{"compound": "monoclinic hafnium tetrachloride", "space_group": "No. 13", "system": "(001) in-plane biaxial strain of +2%", "method": "rVV10", "remark": "doubtful", "hole effective mass m_h* harmonically averaged over directions [mₑ]": 1.587}
{"compound": "monoclinic Au₄KRbCs₆P₄", "space_group": "No. 8", "method": "hybrid DFT (HSE06)", "calculated smallest valence-to-conduction band gap at the same k-point [eV]": 1.377, "hole effective mass m_h* harmonically averaged over directions [mₑ]": 1.115}
{"compound": "rhombohedral RhAuO₂", "space_group": "No. 166", "method": "SevenNet-l3i5 (machine-learned potential)", "second-order elastic constant C44 [GPa]": 31.26, "VRH Poisson's ratio": 0.390, "polycrystalline longitudinal sound velocity [km/s]": 4.543, "transverse acoustic velocity v_T in polycrystalline form [km/s]": 1.926, "θ_D^el [K]": 273.9}
{"compound": "tetragonal ZrSc₂Hg", "space_group": "No. 123", "method": "r2SCAN+rVV10", "remark": "doubtful: it includes the strain energy of another functional's geometry", "heat of formation [eV atom⁻¹]": -0.29}
{"compound": "monoclinic Pd₃PtP", "space_group": "No. 12", "system": "(001) in-plane biaxial strain of -1%", "method": "DFT (PBEsol)", "DOS within ~0.2 eV of E_F [states/eV per atom]": 0.425, "energy difference ΔE with respect to the unstrained lattice [meV atom⁻¹]": 3.497, "average in-plane normal stress (+ tensile, − compressive) [GPa]": -3.643}
{"compound": "tetragonal Sr₄Sb₂Se", "space_group": "No. 139", "method": "hybrid DFT (HSE06)", "calculated E_g [eV]": 1.17}
{"compound": "Ga3Al5PAs7", "space_group": "Pm", "method": "DFT (LDA)", "hole effective mass m_h* harmonically averaged over directions [mₑ]": 0.181}
{"compound": "trigonal TiFr₂H₆", "space_group": "No. 164", "method": "RS-DDH", "calculated smallest valence-to-conduction band gap at the same k-point [eV]": 3.805}
{"compound": "rhombohedral Al₁₂RhCu", "space_group": "No. 148", "method": "MACE-MPA-0 (machine-learned potential)", "shear modulus (VRH average) [GPa]": 24.95, "Young's modulus (Voigt–Reuss–Hill average) [GPa]": 68.97, "second-order elastic constant C11 [GPa]": 130.4, "second-order elastic constant C12 [GPa]": 82.48, "second-order elastic constant C13 [GPa]": 82.79, "second-order elastic constant C33 [GPa]": 120.6}
{"compound": "trigonal Mn₂GeBr₆", "space_group": "No. 162", "system": "P3̄1m-type order, 33% pairs of dissimilar atoms", "method": "revM06", "maximum local spin moment [μ_B]": 4.618}
{"compound": "hexagonal AgY₂", "space_group": "No. 189", "system": "pressurized to 2 GPa", "method": "DFT (r2SCAN)", "volumetric strain [%]": -3.235}
{"compound": "trigonal Pt₄SnS₄Se₆", "space_group": "No. 156", "method": "rev-vdW-DF2", "atomic volume [Å³ per atom]": 20.7}
{"compound": "Pb5Ge2Sn3", "space_group": "Imm2", "system": "+2% biaxial strain in the (010) plane", "method": "DFT (r2SCAN)", "unit-cell edge length a [Å]": 4.715, "lattice constant b [Å]": 4.570, "unit-cell parameter c [Å]": 34.05, "calculated density [g/cm3]": 6.959, "mean nearest-neighbour (NN) spacing [Å]": 2.839, "minimum first-shell distance around Sn [Å]": 2.738}
{"compound": "ZrCoSi3", "space_group": "Cmmm", "method": "DFT (PBEsol)", "DOS within ~0.2 eV of E_F [states/eV per atom]": 0.310, "shear modulus (VRH average) [GPa]": 98.79, "Young's modulus (Voigt–Reuss–Hill average) [GPa]": 246.9, "VRH Poisson's ratio": 0.250, "polycrystalline longitudinal sound velocity [km/s]": 7.468, "transverse acoustic velocity v_T in polycrystalline form [km/s]": 4.314}
{"compound": "trigonal V₃O₄Se₂", "space_group": "No. 156", "method": "rVV10", "heat of formation [eV atom⁻¹]": -1.51}
{"compound": "rhombohedral ZrBiLaBaO₆", "space_group": "No. 146", "method": "r2SCANh", "calculated smallest valence-to-conduction band gap at the same k-point [eV]": 4.896, "median optical transition energy [eV]": 8.586}